First-principles data

With r2SCAN+rVV10, we obtain for Ca(SH)Br (P63mc) a calculated E_g (direct) of 4.67 eV.